A two-dimensional crystal of stage-2 LiC₁₂ (1 layer) was studied in r²SCAN+D3(BJ), where its ΔHf equals -0.07 eV per atom.
the MoPtNi₂(100) surface (I4/mmm) (9.3 Å film) was studied in DFT-PBEsol, where its average DOS within approximately ±0.2 eV of the Fermi level equals 0.971 states/eV per atom.